Simulation summary

## Li2PbS3 (Cmc21)
r2SCAN+rVV10 results
shear modulus μ: 13 GPa
Young's modulus (Y): 35 GPa

## S2Cl2·H2O (P2_1)
r2SCAN+D4 results
E_form: -0.6 eV atom⁻¹

## KYSe2 (potassium yttrium selenide) (R-3m)
r2SCAN+rVV10 results
V/N: 29 Å^3/atom

## dichromium trisulfide (Fddd)
DFT (PBE) results
crystal density: 3.79 g cm⁻³
E_hull (compound itself excluded from the hull): 47 meV/atom
energy of cohesion: 4.17 eV atom⁻¹
observed: Cr2S3 (phase not stated): cohesive energy 4.05 eV per atom (heats of formation); Cr2S3 (rhombohedral, R-3): density 3.92 g/cm³ (theoretical density)

## KC8Br (Cmmm)
r2SCAN+rVV10 results
crystal density: 2.47 g cm⁻³
E_hull (compound itself excluded from the hull): 46 meV/atom
energy of cohesion: 6.76 eV atom⁻¹
N(EF): 0.00 per eV per atom

## Na3NiO3 (sodium nickel oxide) (Cmc2_1)
DFT (r2SCAN) results
crystal density: 3.20 g cm⁻³
E_hull (compound itself excluded from the hull): 9 meV/atom
energy of cohesion: 3.72 eV atom⁻¹

## TlCrBr3 (thallium chromium bromide) (C2/c)
DFT (r2SCAN) results
calculated band gap: 1.0 eV

## intermetallic HfMn (Pm-3m)
DFT (PBE) results
magnetization M: 0.4 μB per atom

## EuK4Si2Te6 (R3)
DFT (PBE) results
calculated Eg (direct): 0.63 eV

## BaK2GeS4 (Cmc2_1)
DFT (PBE) results
crystal density: 3.02 g cm⁻³
E_hull (compound itself excluded from the hull): 29 meV/atom
energy of cohesion: 3.68 eV atom⁻¹

## FeCrF6 (iron chromium fluoride) (R-3)
DFT (PBE) results
site magnetic moment (max.): 3.83 Bohr magnetons
magnetization: 0.22 T
energy of the lowest non-ferromagnetic order relative to the ferromagnetic state: -128.3 meV per magnetic atom

## TeAtI (Fmm2)
r2SCAN+rVV10 results
V/N: 41 Å^3/atom